DFT results

Calculations on the In2Zn2O5(11-20) surface (R3m, no. 160) (6.9 Å thin film) with r2SCAN+D3(BJ)-ATM yield an E_vac − E_CBM of 4.6 eV.

Calculations on a (0 0 1) slab of aluminum (Al) (P4132, no. 213) (8.7 Å thin film) with r2SCAN+D4 yield a surface formation energy of 1.1 J/m2. In experiments on Al (fcc, Fm-3m), the mean surface energy is 1.1 J/m².

With r²SCAN, we obtain for the V_Ta^0 defect in W4TaN5 (P-6m2, no. 187) (40-atom supercell) an average nearest-neighbor outward relaxation at the defect site of 0.060 Å and a maximum atomic displacement in the host lattice of 0.103 Å.

Calculations on the (11-20) surface of TiMo2SiC4 (P3m1) (6.6 Å film) with PET-OMAD-S (machine-learned potential) yield a surface formation energy of 2.0 J/m2.

With Stillinger-Weber (force field), we obtain for HgCd4SeTe4 (P1, no. 1) a speed of sound (shear waves, polycrystal) of 1.788 km/s and a θ_D from the mean sound velocity of 186.2 K.

With r²SCAN, we obtain for ZnCs3H5 (I4/mcm, no. 140) an a-axis lattice constant of 8.247 Å and a unit cell dimension c of 12.21 Å.

Calculations on a film, in (110) orientation, of Cr2Mg2O7 (thickness t ≈ 15 Å (ordered-cell indices)) with r²SCAN yield a net magnetic moment μ of 0.2 μ_B/atom.

With HSE, we obtain for a film, in (100) orientation, of MoV6 (thickness ≈ 9 Å, indexed as {332} in the underlying cubic cell, Ti substituted for the outermost V) a calculated E_g of 0.0 eV.